Simulation summary

Formula	System	Method	Remark	Result
SiO₂ etching by aqueous HF₂⁻ plus NH₄⁺ (cluster Si(OSiH₃)F₂-OSiH₃, Si-O bond broken)	associative reaction path, 1 M etchant as a preformed complex, 3 added explicit waters	LC-ωPBE-D3(BJ)/SMD//B3LYP-D4	this method missed its lab check; the change with temperature is unreliable	log₁₀(k_TST/s⁻¹) per bond (80 °C, [preassociated etchant] = 1 M) 5.6
Y-substituted Al₀.₆₇Sc₀.₃₃N in the layered hexagonal phase, kept flat, with Y at 8.33% cation-site occupancy	lattice-matched in plane to wurtzite (0001), biaxially strained by +1%, one SQS supercell (Al₂₈Sc₁₆Y₄N₄₈)	r2SCAN	not checked against measurements	energy referenced to the wurtzite film 177.4 meV per formula unit
N vacancy near the interface of pseudomorphic Al₀.₂₅Ga₀.₇₅N on GaN(0001)	GaN side of interface 1, the Ga-face (0001) of GaN facing Al₀.₂₅Ga₀.₇₅N, 4.2 Å in, 4 Ga neighbours	HSE06	one site in one model; this method missed its lab check	vertical transition level relative to the valence band maximum of GaN, q = 0 → -1 3.86 eV; lattice relaxation energy following the vertical 0 → -1 transition 0.70 eV; vertical transition level relative to the valence band maximum of GaN, q = -1 → 0 2.40 eV; lattice relaxation energy following the vertical -1 → 0 transition 0.76 eV; total mass-weighted displacement, 0/-1 3.0 amu^½ Å
amorphous Si₃N₄ with 4.3 NH₂ and 4.3 NH per 100 Å² of surface	reaction Mo(CO)6 → MoC6O6(NH2)* (in which the surface's Si-N bond parts, with what it took from the surface in brackets) at a full inhibitor layer of 2,2,6,6-tetramethyl-3,5-heptanedione (enol) (bound by Hthd + NH2* → C11H19O2* + NH3; 1.7 per nm²), at a gas pressure of 10 Pa, in a 1.16 nm² simulation cell	transition-state theory on r2SCAN+rVV10	not checked against measurements; from a constrained structure, not a true saddle; its edge-sharing tetrahedra may be unusually reactive; one patch of a glass that a learned potential made; the slab has a lower form; with estimated vibrations	log10 of the forward prefactor in s⁻¹ at 250 °C, with the adsorbed state as the initial state 12.2; log10(k/s⁻¹) from the adsorbed state at 250 °C -31.4